According to DFT-r2SCAN, B8 aluminum monophosphide (remark: doubtful) has an electronic density of states near the Fermi level (within about 0.4 eV) of 0.168 states/eV per atom.

According to DFT-r2SCAN, Au incorporated on the Zn sublattice (4-fold site) in Ba₂AgZn₃Sb₄ (space group #21) (1 in 9) (remark: doubtful: the cells may differ in a second way, such as a distortion that only some of them made, so their differences needn't come from the stated change) has an electronic density of states near the Fermi level (within about 0.4 eV) of 0.208 states/eV per atom.

According to DFT-r2SCAN, In₃P₂As (space group #6) has a cell parameter a of 7.314 Å, a unit-cell parameter b of 4.225 Å and a c of 10.34 Å.

According to SG4, the neutral W vacancy (site 4 of 4) in VW₄CN₄ (space group #156) (40-atom cell, from the pure elements) (remark: doubtful: it includes the strain energy of another functional's geometry) has a formation enthalpy of -0.46 eV.

According to AM05, the neutral Rh vacancy in LaScRhSi₂ (space group #119) (25-atom cell, from the pure elements) (remark: doubtful: it includes the strain energy of another functional's geometry) has a formation enthalpy of 2.67 eV.

At the rVV10 level, an ultrathin sheet of Bi₂Sb₂STe₅ (space group #10) (1 layer) shows a valence band maximum below the vacuum level of 5.36 eV.

According to SOGGA, Cd₂Hg₂ZnS₅ (space group #8) (remark: doubtful: it includes the strain energy of another functional's geometry) has a formation enthalpy of -0.44 eV per atom.

According to DFT-r2SCAN, neutral interstitial Se in spinel magnesium indium selenide (28-atom cell) has a greatest distance moved by any host atom of 0.773 Å.

According to DFT-HSE06, Ca₂ZnO₃ (space group #36) has a calculated widest gap in the density of states around E_F of 4.089 eV and a calculated gap between the highest occupied and lowest unoccupied levels of 4.089 eV.

At the DFT-PBEsol level, the (100) surface of VBiO3 (space group Pnma) (8.4 Å film) shows an electron work function of 3.65 eV.

At the r2SCAN+D3(BJ) level, TaW₃S₅Se₃ (space group #6) shows a cell parameter a of 5.641 Å, a unit-cell parameter b of 3.257 Å and a c of 12.60 Å.

According to DFT-r2SCAN, N incorporated on the C sublattice (next to 3 Hf and 3 Zr) in Hf₂Zr₂C₃ (space group #2) (1 in 12) has an electronic density of states near the Fermi level (within about 0.4 eV) of 0.324 states/eV per atom.

At the DFT-HSE06 level, In₅Ga₂P₆As (space group #160) shows a calculated widest gap in the density of states around E_F of 0.923 eV and a calculated gap between the highest occupied and lowest unoccupied levels of 0.923 eV.

At the PET-OMat-S (machine-learned potential) level, Tl₂ZnSiTe₄ (space group #121) shows a K_0 of 21 GPa.

According to DFT-HSE06, the neutral As vacancy in Ba₂ZnAsSb (space group #11) (30-atom cell, from the pure elements) (remark: doubtful: it includes the strain energy of another functional's geometry) has a formation enthalpy of 2.70 eV.

According to PET-MAD-S 1.6+D3(BJ) (machine-learned potential), Zr₂S₃Se (space group #31) has a Voigt–Reuss–Hill shear modulus of 20.12 GPa, a Young's modulus (Voigt–Reuss–Hill average) of 50.70 GPa and a ν_VRH of 0.260.

According to DFT (LDA), the (010) MoNiB₂ surface (space group #11) (7.6 Å film) (remark: doubtful: it includes the strain energy of another functional's geometry) has a surface energy per unit area of 3.84 J m-2.

At the LDA+U level, CuTa2O6 (space group P-1) (remark: not the ground state; doubtful) shows an electron effective mass m* of 2.20 m0.

According to rev-vdW-DF2, Bi incorporated on the Sn sublattice in SnSb₂Te₄ (space group #166) (1 in 4) has a ΔE_sub of 0.63 eV.

At the DFT-PBEsol level, a neutral Cr vacancy in Ta2CrFe3 (space group R-3m) (24-atom cell, from the pure elements) shows a formation enthalpy of 2.31 eV.

At the LDA (VWN) level, Bi₂PoSe₂ (space group #160) shows a calculated E_gap of 0.41 eV.

At the DFT-r2SCAN level, neutral antisite W on the Mo sublattice (next to 2 Ta and 6 W) in TaW₅Mo₆ (space group #71) (24-atom cell) shows an average nearest-neighbor outward relaxation at the defect site of 0.003 Å and a greatest distance moved by any host atom of 0.008 Å.

At the rVV10 level, HfVS₂Se₂ (space group #12) shows a volume of 21.8 A^3/atom.

At the MACE-MPA-0+D3(BJ) (machine-learned potential) level, P incorporated on the S sublattice (next to 1 Mn and 2 Ni) in a sheet of MnNiS₄ (1 in 24) shows a ΔE_sub of 0.64 eV.